Calculated properties

Compound & Symmetry & System & Theory & Remark & Result \\
\hline
bare a-InGaZnO$_4$ surface & - & surface Zn atom (bonded to 3 O, and to C of the adsorbate; 1.0 Å below the adsorbate-free surface's top heavy atom) beside intact adsorbed AlEt3, θ = 0.86 nm⁻² & HSE06 ΔSCF on r2SCAN+rVV10 geometries & its lab check passed, but had no case like this; one small patch, and a learned potential made the glass; its calibration, in a metal, may not carry over; at best metastable, as a reacted form is lower & Zn 2p3/2 binding energy (referenced to the vacuum level of the adsorbate-free surface, calibrated to one measured line) 1027.94 eV \\
(CH3)2NNH2 adsorbed on the Ru(0001) surface with 1.9 preadsorbed EtCp ligands per nm² & - & 1.59 nm² cell & rev-vdW-DF2 & - & net adsorbate charge (Bader partitioning of the electron density) 0.11 e; change in surface work function after adsorption -0.54 eV; highest harmonic vibrational frequency of the adsorbate 3321 cm⁻¹ \\
2H-WS2 & P63/mmc & Cr on W's site & DD-RSH-CAM & unreliable, as a larger cell changes the relaxation energy greatly; this method missed its lab check on levels & average phonon energy for hole capture in charge state -1 23 meV \\
reaction Mo(N(CH3)2)* → Mo* + N(CH3)2* on Mo(110) precovered with 10.7 O per nm² & - & lateral cell area: 1.12 nm² & harmonic transition-state theory on rev-vdW-DF2 & this method missed its lab check on clean surfaces' barriers; the layer has a lower arrangement that the search missed; the barrier may be too high, as the path starts above the reactants' lowest state; the layer rearranges into a higher form than its reference, and a lower one may exist & log10 k$_b$ (s⁻¹ per site, unit coverages) at 300 °C 2.6 \\
methylated a-SiO$_2$ (SiOCH model) with 2.8 Si-CH$_3$ and 1.4 OH per nm² & - & reaction O-H* + Ge2H6 → O-GeH3* + GeH4, slab cell with a surface area of 1.45 nm² & HSE06-D3(BJ)//r2SCAN+rVV10 & r2SCAN+rVV10 missed its lab check on barriers; one patch of a glass that a learned potential made; the slab may have a lower form & activation energy from the adsorbed state 2.20 eV; transition-state energy relative to the separated reactants 1.60 eV \\
β-Ga$_2$O$_3$ & C2/m & C substitutional on O (C$_{\mathrm{O}}$), 0 charge state, on the oxygen site with 3 gallium neighbors between 1.84 and 1.94 Å & r²SCAN & - & QTAIM charge of a single Ga atom 3.1 Å away from the defect centre 1.97 e; O Bader charge averaged over 4 atoms located 3.1 Å from the center of the defect -1.30 e \\
*CH$_3$CCCCH$_3$ → *CH$_3$CCCCH$_2$ + *H on the Co/Si-terminated CoSi$_2$(110) facet & - & - & r2SCAN+rVV10//rev-vdW-DF2 & the same calculation in rev-vdW-DF2 missed its lab check & activation barrier relative to the adsorbed reactant 0.38 eV \\
hydroxylated α-Al$_2$O$_3$(0001) (15.3 bridging OH/nm²) & - & band of the bend of OH bonded to two Al (the 2nd highest in wavenumber of 3 such; one mode per cell) at the reacting site before the step O-H* + HfCl4 → O-HfCl3* + HCl, A$_{cell}$ = 1.4 nm² & r2SCAN+rVV10 & not checked against measurements; less sure, as it couples to atoms that were held & IR band intensity per simulation cell (electric field along the surface normal) 0.0 km/mol \\